Computed values

Formula; System; Method; Remark; E_th (Al ejected as Al2F4) [eV]
initially clean Al(100) with 3.1 F atoms added per nm²; recoil ejection of AlF from the surface, kick along the outward normal to the group AlF as a whole with ligands that it shared with its neighbours, which has 7 Al-Al and 1 F-Al bonds to the surface and whose Al lies 3.82 Å below the highest atom, 1.27 nm² cell at 0 K; r2SCAN molecular dynamics; "this method missed its lab check on differences between elements' cohesive energies; a weaker kick already tears the group apart; it passes close to another atom; the threshold for a recoil of one of its atoms alone could be quite different"; 5.81